Calculated properties

| Formula | Symmetry | Case | Functional | Remark | Result |
|---|---|---|---|---|---|
| triclinic Ta2Bi4O11 | P-1 | O-site S (S_{O}) (site 4 of 11), 1-in-22 replacement | DD-r2SCANH | - | calculated widest gap near the Fermi level 4.167 eV; calculated gap between filled and empty levels 4.167 eV |
| triclinic ZrNa2Ge2O7 | P-1 | O-site N (N_{O}) (site 4 of 7), 1-in-14 replacement | r2SCAN+rVV10 | doubtful: it includes the strain energy of another functional's geometry | substitution energy 5.0 eV |
| monoclinic NbRhSe2Te2 | Pm | Se-site S (S_{Se}) (next to 2 Nb and 1 Rh), 1-in-8 replacement | DFT (r2SCAN) | - | density of states within about 0.4 eV of the Fermi level 0.213 states/eV per atom |
| cubic SnZn3Ti12 | Im-3m | - | DFT (r2SCAN) | - | density 5.595 g/cm³; mean distance to the nearest neighbour 2.812 Å; lattice constant a 8.082 Å; mean distance from Sn to its 12 nearest neighbours 2.909 Å; mean distance from Zn to its 12 nearest neighbours 2.840 Å |
| orthorhombic Al6Co | Fmmm | - | EAM (force field) | - | volume 16 Å³/atom |
| InAl2N2P | Cm | neutral N vacancy (site 3 of 4), 36-atom cell, from the pure elements | r2SCAN+rVV10 | - | formation energy 3.8 eV |
| monoclinic PbIr4Ge3 | Pm | - | r2SCAN-L | doubtful: it includes the strain energy of another functional's geometry | formation energy -0.1 eV/atom |
| triclinic Pb7STe6 | P-1 | Pb-site In (In_{Pb}) (site 4 of 4), 1-in-14 replacement | MACE-MPA-0 (machine-learned potential) | - | substitution energy 0.4 eV |
| tetragonal GaNi4Sc2Ge3 | P-4m2 | Ge-site Zn (Zn_{Ge}) (4-fold site), 1-in-12 replacement | PET-OMat-S (machine-learned potential) | - | substitution energy 0.5 eV |
| tetragonal SnInRh2 | I4/mmm | - | MACE-MPA-0 (machine-learned potential) | doubtful: it relaxed to a cell whose proportions differ from the given one's by over 8% | longitudinal speed of sound in a polycrystal 3.753 km/s; transverse speed of sound in a polycrystal 1.343 km/s; elastic Debye temperature 176.2 K |
| MgZnSi2O6 | C2/c | (001) surface, 9.9 Å film | DFT (r2SCAN) | - | electron affinity 3.7 eV |
| monoclinic Zn3MgHg2SSe5 | Cm | - | hybrid DFT (HSE06) | - | formation energy -0.8 eV/atom |
| MgZnSiO4 | C2/m | In substituting for Si, 1 in 4 | DFT-PBEsol | - | net spin moment of the cell 1 μB; largest spin moment on one atom 0.216 μB |
| LaPtAlSi2 | I4mm | - | hybrid DFT (HSE06) | - | density of states within about 0.2 eV of the Fermi level 0.285 states/eV per atom |
| monoclinic V2MgCl6 | C2/m | nanosheet, 2 layers thick | SCAN+rVV10 | not the ground state | largest spin moment on one atom 2.656 μB |
| Ba2Pt6AlP | R-3m | - | hybrid DFT (HSE06) | - | density of states within about 0.2 eV of the Fermi level 0.284 states/eV per atom |